Simulation summary

* PdRh(110) slab (space group P4/mmm, #123), 9.6 Å film: GGA-PBEsol mean distance to the nearest neighbour 2.650 Å, distance between the film's outermost nuclei 7.728 Å, shortest distance between two atoms 2.614 Å
* LaNiSi (space group I41md), (100) surface, 10.5 Å film: GGA-PBE mean distance to the nearest neighbour 2.560 Å, distance between the film's outermost nuclei 8.504 Å, shortest distance between two atoms 2.252 Å
* lead iodide (space group P6$_{3}$mc, #186), sheet, 4 layers: PBE+D3(BJ) mean distance to the nearest neighbour 3.241 Å, height between the outermost atoms 24.78 Å, mean spacing of the layers 6.993 Å
* B1 indium nitride(001) slab, 20.9 Å film: GGA-PBEsol mean distance to the nearest neighbour 2.311 Å, distance between the film's outermost nuclei 18.54 Å, shortest distance between two atoms 2.297 Å
* Hf$_{5}$Te$_{4}$(001) slab (space group I4/m, #87), 5.7 Å film: GGA-PBE mean distance to the nearest neighbour 2.865 Å, distance between the film's outermost nuclei 4.303 Å, shortest distance between two atoms 2.826 Å
* AgAuSn(100) slab (space group I4mm, #107), 7.3 Å film: GGA-PBEsol mean distance to the nearest neighbour 2.786 Å, distance between the film's outermost nuclei 5.525 Å, shortest distance between two atoms 2.746 Å
* AlC$_{2}$V(10$\bar{1}$0) slab (space group P6$_{3}$mc, #186), 8.6 Å film: GGA-PBEsol mean distance to the nearest neighbour 1.933 Å, distance between the film's outermost nuclei 7.342 Å, shortest distance between two atoms 1.855 Å
* iron(II) sulfide (space group P4/nmm, #129), sheet, 3 layers: PBE+D3(BJ) (remark: doubtful) mean distance to the nearest neighbour 2.157 Å, height between the outermost atoms 12.24 Å, mean spacing of the layers 4.898 Å
* NbW$_{4}$(110) slab (space group I4/mmm, #139), 6.7 Å film: r²SCAN mean distance to the nearest neighbour 2.690 Å, distance between the film's outermost nuclei 4.643 Å, shortest distance between two atoms 2.659 Å
* Cs2RbI3 (space group I4/mmm), (110) surface, 11.3 Å film: GGA-PBEsol mean distance to the nearest neighbour 3.690 Å, distance between the film's outermost nuclei 7.629 Å, shortest distance between two atoms 3.593 Å
* Sn3CGe2 (space group P3m1), (11-20) surface, 6.2 Å film: GGA-PBE mean distance to the nearest neighbour 2.400 Å, distance between the film's outermost nuclei 5.256 Å, shortest distance between two atoms 1.442 Å
* In2Ga3As4Sb (space group R3m), (11-20) surface, 8.4 Å film: r²SCAN mean distance to the nearest neighbour 2.497 Å, distance between the film's outermost nuclei 7.232 Å, shortest distance between two atoms 2.422 Å
* tetragonal SrTiO3 (space group I4/mcm), (100) surface, 5.5 Å film: GGA-PBEsol mean distance to the nearest neighbour 1.956 Å, distance between the film's outermost nuclei 4.651 Å, shortest distance between two atoms 1.768 Å
* AlIn$_{3}$P$_{4}$(11$\bar{2}$0) slab (space group P3m1, #156), 8.1 Å film: GGA-PBEsol mean distance to the nearest neighbour 2.447 Å, distance between the film's outermost nuclei 6.718 Å, shortest distance between two atoms 2.310 Å
* WC-type niobium nitride(11$\bar{2}$0) slab (space group P$\bar{6}$m2, #187), 7.3 Å film: DFT-LDA mean distance to the nearest neighbour 2.120 Å, distance between the film's outermost nuclei 5.659 Å, shortest distance between two atoms 2.034 Å
* wurtzite AlN (space group P63mc), (10-10) surface, 5.4 Å film: GGA-PBE mean distance to the nearest neighbour 1.802 Å, distance between the film's outermost nuclei 3.519 Å, shortest distance between two atoms 1.780 Å